DFT-r2SCAN predicts that Sr2Cu5Au12 (R-3m) has a plasma energy ħω_p of 5.20 eV, a vF,rms of 8.38 ×10⁵ m/s, an electrical resistivity times electron MFP of 16.1 ×10⁻¹⁶ Ω m², a lowest free-carrier plasma energy of 4.43 eV, a maximum plasma frequency of 6.48 eV and a resistivity × MFP along the best axis of 11.2 ×10⁻¹⁶ Ω m².

DFT-r2SCAN gives TaRhPt (Imm2) a Fermi-level DOS projected onto Ta 5d orbitals (per eV per Ta atom) of 0.71, a Fermi-level DOS projected onto Rh 4d orbitals (per eV per Rh atom) of 0.50 and a Fermi-level DOS projected onto Pt 5d orbitals (per eV per Pt atom) of 0.32.